First-principles data

Calculations on a neutral Al vacancy (site 3 of 5) in monoclinic GaAl5P6 (space group Cm) (36-atom host supercell) with PBEsol (remark: doubtful: the moment doesn't fit the electron count, so bands are partly filled on this k-mesh) yield a total spin magnetic moment of the cell of 1.518 Bohr magnetons and a highest spin moment of any atom of 0.203 Bohr magnetons.

With PBEsol, we obtain for orthorhombic Pb5S4Se(010) (space group Immm) (d_slab = 5.9 Å) an EA of 2.98 eV.

Calculations on trirutile MgTa2O6(100) (d_slab = 4.7 Å) with LDA yield an ionization energy of 8.34 eV.

Calculations on NaLiNb2O6 (space group R3) with PW91 yield a volume of 12.4 A^3/atom.